compound  symmetry  case  functional  remark  result
tetragonal Pb$_2$SSe  P4/nmm  $\mathrm{Se_{Pb}}^{0}$ (next to 5 S and 1 Se), 32-atom supercell, referenced to the pure elements  hybrid DFT (HSE06)  doubtful: it includes the strain energy of another functional's geometry  E$_{form}$ 3.29 eV
trigonal C$_2$Ti$_3$Zr  P$\bar{3}$m1  $\mathrm{P_{C}}$ (next to 6 Ti), site fraction 1/12  r2SCAN+D3(BJ)-ATM  -  ΔE$_{sub}$ -0.09 eV
CrFe4Ir4  I4/mmm  -  mBEEF  -  near-Fermi-level density of states (DOS, window half-width ≈ 0.4 eV) 1.048 states/eV per atom; spin polarization near E$_F$ -5.17 %; largest single-site spin moment (m$_{max}$) 3.000 μB
monoclinic PtS$_2$Se$_2$Sn  Cm  2D form, 1-layer  r2SCAN+D3(BJ)  -  formation energy from the elements -0.42 eV atom⁻¹